Ta4Mo3 (space group R-3m) (on the lattice of V4Mo3) was studied in r2SCAN, where its electronic density of states near the Fermi level (within about 0.2 eV) equals 0.462 states/eV per atom.
Within PBEsol, ScTiPt4Al2 (space group P4/mmm) is found to have an electronic density of states near the Fermi level (within about 0.2 eV) of 0.573 states/eV per atom.
Mg2Sc2Si2O (space group I4/mmm) was studied in PBEsol, where its electronic density of states near the Fermi level (within about 0.2 eV) equals 0.185 states/eV per atom, its arithmetic mean of the Voigt and Reuss shear moduli equals 50.84 GPa, its Hill-averaged Young's modulus equals 127.6 GPa, its elastic constant C11 equals 192.2 GPa, its elastic constant C12 equals 41.25 GPa and its elastic constant C13 equals 44.90 GPa.
MgCd2Sn (space group P4/mmm) was studied in HSE06, where its electronic density of states near the Fermi level (within about 0.2 eV) equals 0.353 states/eV per atom, its arithmetic mean of the Voigt and Reuss shear moduli equals 12.02 GPa, its Hill-averaged Young's modulus equals 33.35 GPa, its elastic constant C11 equals 79.69 GPa, its elastic constant C12 equals 34.96 GPa and its elastic constant C13 equals 36.78 GPa.
Within LDA, Nb2IrPt5 (space group I4/mmm) (-1% uniaxial strain along [100]) is found to have an electronic density of states near the Fermi level (within about 0.2 eV) of 0.976 states/eV per atom.
Within optB88-vdW, Y2MgAl (space group P4/mmm) is found to have an electronic density of states near the Fermi level (within about 0.2 eV) of 0.683 states/eV per atom and an average electron speed at the Fermi level of 2.909 10⁵ m/s.
Within WC, MoAgNi2 (space group I4/mmm) is found to have an electronic density of states near the Fermi level (within about 0.2 eV) of 1.103 states/eV per atom and an average electron speed at the Fermi level of 1.957 10⁵ m/s.
NbNi2Cu (space group P4/mmm) (on the lattice of NbIr2Cu) was studied in WC, where its electronic density of states near the Fermi level (within about 0.2 eV) equals 1.670 states/eV per atom, its average electron speed at the Fermi level equals 1.544 10⁵ m/s, its electron spin polarization in an energy window around E_F equals 41.30 % and its maximum spin magnetic moment on a single atom equals 0.460 μB.
Within LDA, L21 MnCo2Al (remark: doubtful: the average over energy may be far from the value at the Fermi level itself, and can even change the other way) is found to have an electronic density of states near the Fermi level (within about 0.2 eV) of 0.500 states/eV per atom.
Within r²SCAN+SOC, Cu2ZnSnSe3Te (space group Cm) (+2.4% biaxial strain in the (001) plane, other dimensions held) is found to have an electronic density of states near the Fermi level (within about 0.2 eV) of 0.054 states/eV per atom.
Within AM05, HfSc2Ru3 (space group P4/mmm) is found to have an electronic density of states near the Fermi level (within about 0.2 eV) of 0.665 states/eV per atom.
InAgSSe (space group R-3m) (on the lattice of YAgSSe) was studied in HSE06, where its electronic density of states near the Fermi level (within about 0.2 eV) equals 0.189 states/eV per atom.
Within PBEsol+SOC, BaMg6In2 (space group P4/mmm) is found to have an electronic density of states near the Fermi level (within about 0.2 eV) of 0.432 states/eV per atom.
Ta4Mo (space group R-3m) (+2.25% uniaxial strain along [11-20], other dimensions held) was studied in HISS, where its electronic density of states near the Fermi level (within about 0.2 eV) equals 0.800 states/eV per atom, its E(ε) − E(0) equals 8.858 meV per atom and its uniaxial normal stress (compression negative) equals 7.282 GPa.
Within optB86b-vdW, Ca2Cu2AsSb (space group P-6m2) (+2.4% biaxial strain in the (10-10) plane, other dimensions held) is found to have an electronic density of states near the Fermi level (within about 0.2 eV) of 0.176 states/eV per atom.
Within MS2, ZrAgGa2 (space group P4/mmm) (+1.5% biaxial strain in the (001) plane) is found to have an electronic density of states near the Fermi level (within about 0.2 eV) of 0.349 states/eV per atom and an average electron speed at the Fermi level of 6.471 10⁵ m/s.